Simulation summary

Within PET-OMat, harmonic (on a structure that the potential relaxed and DFT didn't), Fe(OH)3 in R3c is found to have a MLIP-predicted lowest ω_opt(Γ) (< 0 if imaginary) of -128 1/cm, a maximum phonon frequency at Γ from a machine-learned interatomic potential (no NAC) of 3502 1/cm, a MLIP-predicted frequency of the softest cell-doubling mode (negative for an unstable mode) of -62 1/cm, a wavenumber of the largest imaginary mode from a machine-learned force field (written as negative, 0 if absent) of -128 1/cm and a maximum phonon frequency (machine-learning potential) of 3511 1/cm.

Co1 Ge1 Rh2 in I4/mmm was studied in a learned potential, harmonic, on a structure that the potential relaxed and DFT didn't, where its MLIP-predicted lowest ω_opt(Γ) (< 0 if imaginary) equals 123 1/cm, its maximum phonon frequency at Γ from a machine-learned interatomic potential (no NAC) equals 248 1/cm, its MLIP-predicted frequency of the softest cell-doubling mode (negative for an unstable mode) equals -62 1/cm, its wavenumber of the largest imaginary mode from a machine-learned force field (written as negative, 0 if absent) equals -62 1/cm and its maximum phonon frequency (machine-learning potential) equals 268 1/cm.

Within PET-OMat, harmonic (on a structure that the potential relaxed and DFT didn't), Ca2 Ga1 Ni5 in P-3m1 (element: Ni) is found to have a MLIP-predicted lowest ω_opt(Γ) (< 0 if imaginary) of 44 1/cm, a maximum phonon frequency at Γ from a machine-learned interatomic potential (no NAC) of 283 1/cm, a MLIP-predicted frequency of the softest cell-doubling mode (negative for an unstable mode) of 29 1/cm, a wavenumber of the largest imaginary mode from a machine-learned force field (written as negative, 0 if absent) of 0 1/cm, a maximum phonon frequency (machine-learning potential) of 312 1/cm and a mean phonon frequency ⟨ω⟩ (MLIP) of 169 1/cm.

Within PET-MAD, harmonic, on a structure that the potential relaxed and DFT didn't, ThTi2N4 in Pbcn is found to have a MLIP-predicted lowest ω_opt(Γ) (< 0 if imaginary) of 59 1/cm, a maximum phonon frequency at Γ from a machine-learned interatomic potential (no NAC) of 738 1/cm, a MLIP-predicted frequency of the softest cell-doubling mode (negative for an unstable mode) of 30 1/cm, a wavenumber of the largest imaginary mode from a machine-learned force field (written as negative, 0 if absent) of 0 1/cm, a maximum phonon frequency (machine-learning potential) of 760 1/cm and a mean phonon frequency ⟨ω⟩ (MLIP) of 371 1/cm.